{"compound": "tetragonal AlBaFSi", "space_group": "P4/nmm", "system": "(100) surface plane, 8.4 Å film", "method": "GGA-PBEsol", "valence band maximum below the vacuum level [eV]": 3.43}
{"compound": "MnCo2", "space_group": "Cmcm", "system": "(010) surface, 19.0 Å film", "method": "MEAM (force field)", "E_surf [J/m^2]": 1.73}
{"compound": "monoclinic Al4CuPt", "space_group": "C2/m", "system": "(001) surface plane, 14.1 Å film", "method": "r²SCAN", "E_surf [J/m^2]": 1.88}
{"compound": "trigonal S4VW", "space_group": "P-3m1", "system": "chromium incorporated on the vanadium sublattice, 1 in 6", "method": "PET-OMat-S (machine-learned potential)", "remark": "doubtful: it includes the strain energy of another functional's geometry", "substitutional energy [eV]": 0.59}
{"compound": "orthorhombic AgAu3Cs4", "space_group": "Pmm2", "system": "zinc incorporated on the silver sublattice, 1 in 4", "method": "GGA-PBEsol", "substitutional energy [eV]": -0.22}
{"compound": "tetragonal Ga2Se5", "space_group": "I4/m", "system": "tin incorporated on the gallium sublattice, 1 in 8", "method": "r²SCAN", "cell length a [Å]": 7.413, "lattice constant c [Å]": 6.586, "mean dopant–neighbour distance over the 4 closest atoms [Å]": 2.712, "ΔV/V (per-atom volumes) [%]": 2.018}
{"compound": "monoclinic PtS8TiZr2", "space_group": "P2/m", "method": "HSE06+D3", "median optical transition energy [eV]": 4.416}
{"compound": "trigonal AuCoIn", "space_group": "P3m1", "system": "(11-20) surface plane, 8.9 Å film", "method": "HSEsol", "remark": "doubtful: it includes the strain energy of another functional's geometry", "E_surf [J/m^2]": 0.95}